DFT results

Pm-3m TaIr3(100) on Fm-3m MgO(100)
functional: r2SCAN+rVV10
smallest cross-interface atomic separation: 2.27 Å
interfacial dipole: 2.68 eV

CsCl(110)/RbAu(110) junction
functional: r2SCAN+rVV10
work per unit area to separate the interface into two free surfaces: 0.570 J m-2
smallest cross-interface atomic separation: 3.39 Å
interfacial dipole: -0.280 eV

TiAl(101)/baddeleyite-type HfO2(001)
functional: r2SCAN+rVV10 with HSE06 band edges
Φ_Bn: 1.28 eV

(0001)-oriented Ti3InB4 surface [P-6m2, #187]
functional: r2SCAN+rVV10
surface energy σ: 2.06 J m-2

ZrS3/SiH van der Waals heterostructure
functional: r2SCAN+rVV10 with HSE06 band edges
remark: this method failed a lab check: barrier for holes
valence band offset E_v(SiH) − E_v(ZrS3): 1.09 eV

P4/nmm BiOBr(001) on Fd-3m C(100)
functional: r2SCAN+rVV10
smallest cross-interface atomic separation: 3.05 Å

D019 ZrNi3 [P63/mmc, #194]
functional: r2SCAN meta-GGA
shear modulus G: 78 GPa
Young's modulus of elasticity: 205 GPa

AlxGa1−xN (x = 0.9375)/AlN heterojunction on AlN(0001)
functional: HSE06 with spin–orbit coupling
remark: this method failed a lab check: barrier for holes
valence band offset E_v(Al0.9375Ga0.0625N) − E_v(AlN): 0.0115 eV

La2O2S(0001)/LaOBr(001) junction
functional: r2SCAN+rVV10
work per unit area to separate the interface into two free surfaces: 0.266 J m-2
smallest cross-interface atomic separation: 3.15 Å
interfacial dipole: 0.0800 eV

LaGa2(10-11)/NaF(100) junction
functional: r2SCAN+rVV10
remark: this method failed a lab check: work of separation
work per unit area to separate the interface into two free surfaces: 0.396 J m-2

monoclinic MoTe2(001)/ZnSnF6(01-12) junction
functional: r2SCAN+rVV10
remark: this method failed a lab check: work of separation
work per unit area to separate the interface into two free surfaces: 0.199 J m-2

Fm-3m CaS(100) on I4/m Ba2CaWO6(001)
functional: r2SCAN+rVV10
work per unit area to separate the interface into two free surfaces: 1.29 J m-2
smallest cross-interface atomic separation: 2.26 Å
interfacial dipole: 1.94 eV

P42/mnm GeO2(110) on Fd-3m C(110)
functional: r2SCAN+rVV10
smallest cross-interface atomic separation: 1.38 Å

CdBr2(0001) [4H polytype]/Sr2NI(0001) junction
functional: r2SCAN+rVV10
work per unit area to separate the interface into two free surfaces: 0.136 J m-2
smallest cross-interface atomic separation: 3.94 Å
interfacial dipole: 0.0872 eV

Ti6SnO [P63/m, #176]
functional: r2SCAN meta-GGA
cell volume per atom: 15.9 Å³ per atom

TiAl(101)/TiO2-terminated SrTiO3(001)
functional: r2SCAN+rVV10
interfacial distance: 1.40 Å

MgO(100) deposited on SnO(001)
functional: r2SCAN+rVV10 with HSE06 band edges
valence band offset E_v(MgO) − E_v(SnO): -2.32 eV
conduction band offset E_c(MgO) − E_c(SnO): 4.13 eV

CdSe(10-10) with a Cu overlayer
functional: r2SCAN with HSE06 band edges
remark: this method failed a lab check: a barrier's change between two contacts on one III–V crystal; this method failed a lab check: a barrier's change between two nitrides or other such compounds on Si or Ge
Φ_Bn: -0.0121 eV
Φ_Bp: 1.43 eV
experimental value: Cu on CdSe: Schottky barrier for electrons 0.33 eV (298 K, vacuum-cleaved surface, photoresponse)

MgHg2ZnS4 [Pmn21, #31]
functional: r2SCAN meta-GGA
compression modulus: 63 GPa

WB (tungsten monoboride) [Fm-3m, #225]
functional: r2SCAN meta-GGA
theoretical density: 14.65 g/cm³
decomposition energy (negative if stable): 249 meV atom⁻¹
cohesive energy per atom: 7.21 eV/atom
electronic density of states at the Fermi level N(E_F): 0.48 per eV per atom
experimental value: WB (tetragonal, I41/amd): density 15.5 g/cm³, cohesive energy 7.73 eV per atom (atomization energy from thermochemical data at 298 K)

NiB(110)/MoO3(100) junction
functional: r2SCAN+rVV10
remark: this method failed a lab check: work of separation
work per unit area to separate the interface into two free surfaces: 1.25 J m-2

Cmcm YGe3(010) on Fm-3m LiF(100)
functional: r2SCAN+rVV10
remark: this method failed a lab check: work of separation
work per unit area to separate the interface into two free surfaces: 0.503 J m-2

P63/mmc Mg(10-10) on P63mc AlN(10-10), fit 3
functional: r2SCAN+rVV10
remark: this method failed a lab check: work of separation
work per unit area to separate the interface into two free surfaces: 1.65 J m-2

NaCl(100)/ScVO4(101) junction
functional: r2SCAN+rVV10
work per unit area to separate the interface into two free surfaces: 0.470 J m-2
smallest cross-interface atomic separation: 2.33 Å
interfacial dipole: -0.0200 eV

NaF(100)/TmNiSb(100) junction
functional: r2SCAN+rVV10
work per unit area to separate the interface into two free surfaces: 0.497 J m-2
smallest cross-interface atomic separation: 2.37 Å
interfacial dipole: -2.49 eV

cubic ZrO2(111) deposited on AuI(001)
functional: r2SCAN+rVV10 with HSE06 band edges
valence band offset E_v(ZrO2) − E_v(AuI): -2.79 eV
conduction band offset E_c(ZrO2) − E_c(AuI): 0.106 eV

(001)-oriented PaHfN2 surface [P4/mmm, #123]
functional: r2SCAN meta-GGA
surface energy σ: 1.81 J m-2

Ti(0001) deposited on LiNbO2(0001)
functional: r2SCAN+rVV10 with HSE06 band edges
remark: this method failed a lab check: a barrier's change between two metals on one substrate
Φ_Bn: 2.21 eV
Φ_Bp: 0.145 eV

ErCo2B2 [I4/mmm], (116) surface, no spin
functional: r2SCAN meta-GGA
surface energy σ: 2.35 J m-2

A15 W(110) deposited on Sr2Ta2O7(010)
functional: r2SCAN+rVV10 with HSE06 band edges
remark: this method failed a lab check: a barrier's change between two metals on one substrate
Φ_Bn: 0.0195 eV
Φ_Bp: 4.34 eV

MgCl2(0001) deposited on Sc2O2S(0001)
functional: r2SCAN+rVV10 with HSE06 band edges
valence band offset E_v(MgCl2) − E_v(Sc2O2S): -3.41 eV
conduction band offset E_c(MgCl2) − E_c(Sc2O2S): 0.345 eV

GaAs1−xSbx (x = 0.3125)/AlAs heterojunction on AlAs0.875Sb0.125(001)
functional: HSE06 with spin–orbit coupling
conduction band offset E_c(AlAs) − E_c(GaAs0.6875Sb0.3125): 0.0927 eV
valence band offset E_v(GaAs0.6875Sb0.3125) − E_v(AlAs): 0.944 eV
calculated band gap of GaAs0.6875Sb0.3125: 0.862 eV
calculated band gap of AlAs: 1.90 eV